Task: estimate the r²SCAN on HSE06 geometries result for a pair made of a C vacancy defect and substitutional Ti on the Si site (v_C–Ti_Si) in 4H-SiC (4H polytype, charge -1, spin 1/2, on the hexagonal site of C and the quasi-cubic site of Si, about Cs symmetry, nucleus: Ti with 3 C at 2.07 to 2.19 Å and 1 Si at 2.63 Å, part of the defect and with the most spin) (remark: transition-metal guests' couplings missed their lab check; the orbital term is left out, and may be large; in a test radical the isotropic part was over 25% off the all-electron value).
Answer: axial ⁴⁷Ti hyperfine coupling b (A∥ = a + 2b) -8.20 MHz

Task: estimate the PBEsol on HSE06 geometries result for interstitial H (H_i) in rutile TiO2 (space group P42/mnm, no. 136) (charge 0, spin 1/2, about C1 symmetry, nucleus: Ti with 6 O at 1.88 to 2.02 Å, 2.83 Å from the atom with the most spin) (remark: hardly checked against measurements for such a metal; the orbital term is left out, and may be large).
Answer: axial ⁴⁷Ti hyperfine coupling b (A∥ = a + 2b) -2.25 MHz

Q: What does PBEsol on HSE06 geometries give for a pair made of a N vacancy defect and substitutional Ti on the Si site (v_N–Ti_Si) in beta-Si3N4 (charge 0, spin 1/2, on the N site with 3 Si at a mean 1.73 Å, about Cs symmetry, nucleus: Ti with 4 N at 1.91 to 2.75 Å, part of the defect and with the most spin) (remark: transition-metal guests' couplings missed their lab check; the orbital term is left out, and may be large)?
A: The axial ⁴⁷Ti hyperfine coupling b (A∥ = a + 2b) is -7.69 MHz.

Task: estimate the PBEsol on HSE06 geometries result for Ti on Hf's site in HfZrO4 (space group Pc) (polar orthorhombic phase, Hf and Zr in alternate (001) planes, charge -2, spin 1, about C1 symmetry, nucleus: Ti with 7 O at 2.15 to 2.41 Å, part of the defect and with the most spin) (remark: transition-metal guests' couplings missed their lab check; the orbital term is left out, and may be large).
Answer: axial ⁴⁷Ti hyperfine coupling b (A∥ = a + 2b) -1.84 MHz